DFT results

crystal; case; theory; remark; result
W(110)/a-Al2O3/W(110) stack with 6.2 extra O atoms per nm²; "added O atom (bonded to 3 W at 2.06 to 2.17 Å and 1 Al at 2.17 Å; 1.4 Å outside the electrode's outer plane) at interstitial O (1.4 Å outside the electrode's outer plane) in a stack"; PBEsol ΔSCF on r2SCAN geometries; "atoms' shifts narrowly missed their lab check; one small model of the interface; the stack has a lower, rebuilt form; the oxide's binding energies are probably too high"; Fermi-level-referenced O 1s binding energy (calibrated with one measured line) 531.01 eV
inward diffusion of F at the Al/Rh-terminated RhAl(110) surface; the most weakly bound atom of an adsorbed layer of 10.6 F atoms/nm² (8 per cell), with the others left on the surface, from its most stable site on the surface to that 2.15 to 4.3 Å deep; RPBE + harmonic transition-state theory on rescaled rev-vdW-DF2 geometries and vibrations; "not checked against measurements; the layer reconstructs the surface, and other reconstructions may be lower; metastable, as a structure with another adatom moved lies lower"; "log10 of the rate coefficient in 1/s at 200 °C -32.9; log10 of the rate coefficient in 1/s at 300 °C -25.1; log10 of the rate coefficient in 1/s at 400 °C -19.5"
transition state of the gas-phase abstraction Mo((CH3)3CN)2Cl2 + CH3 → Mo((CH3)3CN)2Cl + CH3Cl; doublet path; ωB97X-D3(BJ); -; "unsigned imaginary frequency νi 825 cm-1; additional inter-reactant Mo–C bond distance 3.54 Å; MBO(Mo–C) for the additional bond between reactants 1 and 2 0.16; Hirshfeld charge of the first reactant fragment -0.07 e; α minus β electron population on the first reactant's atoms 0.54"
bare θ-TaN(0001), ending in Ta; "surface Ta atom (bonded to 3 N, and to F and Mo of the adsorbate; 0.1 Å above the adsorbate-free surface's top heavy atom) beside reacted MoF6 (split into F4Mo (on Ta) and 2 × F (on Ta)), coverage 1.12 per nm²"; r2SCAN on r2SCAN+rVV10 geometries; "the surface is metastable, as it has a lower form; other products may be lower"; "ground-state q_Bader(Ta) 1.05 e; QTAIM charge of Ta in the presence of the core hole, including the hole's charge 0.43 e"